We ran AM05+U on orthorhombic LaO4Ta and found that its calculated largest E_g near the Fermi energy is 3.357 eV and its calculated energy separation between the highest filled and lowest empty states is 3.357 eV. When Bi2CaSc (R-3m) is calculated with r2SCAN meta-GGA, the lattice parameter a is 4.370 angstrom, the cell length c is 22.13 angstrom, the volumetric mass density is 6.846 g/cm3, the mean nearest-neighbour distance is 3.071 angstrom and the shortest interatomic distance is 3.012 angstrom. When Cd_Al (site 2 of 5) in ordered Ga0.375Al0.625As (Pm) (site fraction 1/10) is calculated with r²SCAN+rVV10, the ΔE_sub is 1.74 eV. When the AtPZn2(110) surface (I-42d) (8.5 Å slab) is calculated with HSE06 hybrid DFT, the mean nearest-neighbour distance is 2.391 angstrom, the z_max − z_min of the slab's atomic positions is 7.266 angstrom and the shortest interatomic distance is 2.247 angstrom. We ran SevenNet-l3i5 (machine-learned potential) on the CuLaRuY(110) surface (F-43m) (9.8 Å slab) and found that its surface energy σ is 0.55 J/m². When IrRh4 (I4/m) is calculated with PET-OMAD-S (machine-learned potential), the heat of formation is -0.02 eV/atom. When the (010) surface of Ca2VO4 (Pbam) (4.6 Å film) is calculated with DFT (PBEsol), the E_vac − E_CBM is 1.67 eV. We ran rSCAN on a sheet of SiSe2 (P-4m2) (3 layers) and found that its conduction-band effective mass is 0.24 m_0. When the AgAl3Ni2(11-20) surface (P3m1) (8.3 Å slab) is calculated with DFT-LDA, the average DOS within approximately ±0.2 eV of the Fermi level is 0.652 states/eV per atom. We ran SevenNet-l3i5 (machine-learned potential) on Si_Ge (4-fold site) in CeGe3Ir (I4mm) (site fraction 1/15) and found that its ΔE_sub is -0.35 eV. We ran DFT (PBEsol) on the Mo2N4RuTi(11-20) surface (P-3m1) (4.3 Å slab) and found that its surface energy σ is 2.47 J/m². We ran r2SCAN meta-GGA on N_O (2-fold site) in Cu2IrO5 (C2/c) (site fraction 1/30) and found that its ΔE_sub is 2.80 eV. We ran HSE06+D3 on Se6Sn2Te (C2/m) and found that its avg. interlayer spacing is 6.402 angstrom. We ran PBEsol+DMFT on the CuFe2Pd6(100) surface (Fmmm) (3.9 Å slab) and found that its calculated E_g is 0.00 eV. When the Ag6Mg8Sn(10-11) surface (R-3) (12.8 Å slab) is calculated with r2SCAN meta-GGA, the average DOS within approximately ±0.2 eV of the Fermi level is 0.391 states/eV per atom. We ran r2SCAN meta-GGA on neutral V_Ni in AgLaNiSi2 (P4/nmm) (periodic cell with 30 atoms) and found that its average DOS within approximately ±0.4 eV of the Fermi level is 0.391 states/eV per atom.